Computed values

Crystal & Space group & Case & Functional & Maximum atom-resolved spin moment [μB] \\
\hline
Li$_3$Co$_2$NiO$_6$ & #12 & - & HSE06 & 0.880 \\
Li2MgCrF7 & Ima2 & - & PBE+U & 2.910 \\
CaVCl5 & C2/c & - & PBEsol & 1.649 \\
FeTe & - & nanosheet, on the lattice of FeSe & PBE & 1.912 \\
NiCl$_2$ & - & nanosheet, on the lattice of ZnCl2 & PBE & 1.477 \\
Sb2V2O7 & Imma & - & PBE+U & 2.740 \\
Gd$_5$Pb$_3$Sn & #193 & - & PBE+U & 7.120 \\
MnBi2Te4 & - & sheet & RPBE & 4.167 \\